Simulation summary

| crystal | symmetry | method | volume [Å³ per atom] |
|---|---|---|---|
| Ga4NPAs2 | P-42m | HSE12s | 19 |
| ScAgSe2 | C2/m | DFT-HSE06 | 24 |